DFT results

The reaction Ru(tmm)(CO)3 → C7H5O3Ru* + H* (by C-H scission; Ru(tmm)(CO)3 = tricarbonyl(trimethylenemethane)ruthenium) at a full inhibitor layer of acetylacetone (enol) (bound by Hacac → C5H7O2* + ½ H2; 2.5 per nm²) on bare Ru(0001) (1.57 nm² cell, gas at 10 Pa) was studied in transition-state theory on r²SCAN+rVV10 (remark: not checked against measurements; with estimated vibrations), where its log10 of the prefactor of the reaction from the adsorbed state in s⁻¹ (250 °C) equals 12.5 and its log10 of the rate constant of the reaction from the adsorbed state in s⁻¹ (250 °C) equals -3.8.
Within transition-state theory on r²SCAN+rVV10, the reaction [C2H5O]* + Mo(CO)6 → [C2H5O]Mo(CO)5* + CO at a full inhibitor layer of ethanol (bound by EtOH → C2H5O* + ½ H2; 6.7 per nm²) on clean (110) surface of tungsten (1.48 nm² periodic slab, gas held at 10 Pa) (remark: not checked against measurements; from a constrained structure, not a true saddle; with estimated vibrations) is found to have a log10 of the prefactor of the reaction from the adsorbed state in s⁻¹ (250 °C) of 10.0 and a log10 of the rate constant of the reaction from the adsorbed state in s⁻¹ (250 °C) of -35.1.